compound; symmetry; case; functional; remark; result
monoclinic Cd2HgZnSe4; Cm; +1.6% biaxial strain in the (001) plane; PBEsol; -; softest optical mode frequency at q = 0 (negative if unstable) 27.21 cm⁻¹
hexagonal HgMoN2; P63mc; -; AM05; doubtful: it includes the strain energy of another functional's geometry; E_f -0.23 eV atom⁻¹
tetragonal Cs2ZnTiTe4; I-42m; -; PBEsol; -; "arithmetic mean of the Voigt and Reuss shear moduli 10.79 GPa; polycrystalline Young's modulus (Hill) 27.31 GPa; C11 33.21 GPa; C12 11.14 GPa; C13 9.07 GPa"
tetragonal Ga2Se2Te; I41md; -; HSEsol; -; calculated smallest direct gap 2.636 eV